DFT results

| Formula | Case | Method | Remark | Energy change on ligand uptake [eV] |
|---|---|---|---|---|
| (10-10) LaCl3 | reaction La(tfac)* + Cl* + Htfac(g) → La(tfac)2* + HCl(g) (tfac = trifluoroacetylacetonate) at a top La atom (originally bonded to 8 Cl), 1.96 nm² cell | rev-vdW-DF2//r²SCAN+rVV10 | not checked against measurements | -0.15 |
| α-AlF3(01-12) with one added AlF3 unit | reaction Al(CH3CN)* + CH3CN(g) → Al(CH3CN)2* at the added Al atom (originally bonded to 5 F), 1.92 nm² cell | r²SCAN+rVV10 | not checked against measurements; a state may be metastable | -1.70 |